RPBE at r2SCAN's lattice predicts that a La substitutional on Hf paired with the H interstitial in monoclinic hafnium dioxide in No. 14 (charge 0, C1 symmetry) has a H-O bond distance at the defect site of 0.982 Å and a d(H···O) from the defect H to the closest acceptor it faces of 1.904 Å.